compound  case  theory  remark  result
a shorted capacitor of tetragonal (P4mm) PbTiO3 (001) between Ir(001) electrodes  16 cation planes thick, ending in TiO2 below and PbO above, fcc Ir strained to fit the film, abrupt single-domain model, at the bottom electrode  r2SCAN+rVV10  this method missed its lab check; carriers spilled into the film in r2SCAN+rVV10, so barriers and fields reflect a pinned band edge, not the interface; includes any change in the interface's bonding  electron barrier change ΔΦn upon polarization switching (away from the electrode minus toward it) 1.22 eV; effective screening length λ_eff 0.066 Å
shorted capacitor of polar (Pca21) Hf0.5Zr0.5O2 (001) on Ti-ended TiN(111) and under Ir(111)  8 cation planes thick, ordered alloy, rock-salt TiN and fcc Ir strained to fit the film, abrupt single-domain model, polarization counted from cubic fluorite, at the bottom electrode  PBEsol with a finer k-mesh on r2SCAN+rVV10 geometries  the same calculation in r2SCAN+rVV10 missed its lab check; the top electrode is strained by up to 6.9%; includes any change in the interface's bonding  electron barrier change ΔΦn upon polarization switching (away from the electrode minus toward it) 0.59 eV
a shorted capacitor of polar (Pca21) Hf0.5Zr0.5O2 (111) between Pt(111) electrodes  6 cation planes thick, ordered alloy, fcc Pt strained to fit the film, abrupt single-domain model, polarization counted from cubic fluorite, with Al in place of all the outermost cations and 1/2 O removed for each outermost cation at its top interface, at the top electrode  TASK on r2SCAN+rVV10 geometries  the same calculation in r2SCAN+rVV10 missed its lab check; an electrode reconstructed; includes any change in the interface's bonding  electron barrier change ΔΦn upon polarization switching (away from the electrode minus toward it) -0.53 eV
polar orthorhombic HfO2(001) thin film (space group Pca2_1) with nickel-terminated NiSi2(001) top and bottom electrodes shorted together  8 cation planes thick, fluorite-type NiSi2 strained to fit the film, abrupt single-domain model, polarization counted from cubic fluorite  PBEsol with a finer k-mesh on r2SCAN+rVV10 geometries  the same calculation in r2SCAN+rVV10 missed its lab check; the electrode is strained by up to 6.7%; includes any change in the interface's bonding  electron barrier change ΔΦn upon polarization switching (away from the electrode minus toward it) -0.47 eV
shorted FeCAP made of (001)-oriented Pca21 Hf0.5Zr0.5O2 and Mo(110) electrodes  8 cation planes thick, ordered alloy, bcc Mo strained to fit the film, abrupt single-domain model, polarization counted from cubic fluorite, with 1/6 O removed for each outermost cation at its top interface, at the top electrode  TASK on r2SCAN+rVV10 geometries  the same calculation in r2SCAN+rVV10 missed its lab check; includes any change in the interface's bonding  electron barrier change ΔΦn upon polarization switching (away from the electrode minus toward it) 0.01 eV
a shorted capacitor of polar (Pca21) ZrO2 (001) between W(110) electrodes  8 cation planes thick, bcc W strained to fit the film, abrupt single-domain model, polarization counted from cubic fluorite, with 1/2 H added for each outermost cation at its top interface, at the bottom electrode  PBEsol with a finer k-mesh on r2SCAN+rVV10 geometries  the same calculation in r2SCAN+rVV10 missed its lab check; includes any change in the interface's bonding  electron barrier change ΔΦn upon polarization switching (away from the electrode minus toward it) -0.34 eV
a shorted capacitor of polar (Pca21) Hf0.5Zr0.5O2 (001) between Ti-ended TiN(111) electrodes  10 cation planes thick, ordered alloy, rock-salt TiN strained to fit the film, abrupt single-domain model, polarization counted from cubic fluorite  LDA on r2SCAN+rVV10 geometries  the same calculation in r2SCAN+rVV10 missed its lab check; includes any change in the interface's bonding  electron barrier change ΔΦn upon polarization switching (away from the electrode minus toward it) 0.37 eV
a shorted capacitor of polar (Pca21) Hf0.5Zr0.5O2 (111) between Ir(111) electrodes  6 cation planes thick, ordered alloy, fcc Ir strained to fit the film, abrupt single-domain model, polarization counted from cubic fluorite, with 1/2 H added for each outermost cation at its top interface, at the bottom electrode  PBEsol with a finer k-mesh on r2SCAN+rVV10 geometries  the same calculation in r2SCAN+rVV10 missed its lab check; includes any change in the interface's bonding  electron barrier change ΔΦn upon polarization switching (away from the electrode minus toward it) -0.15 eV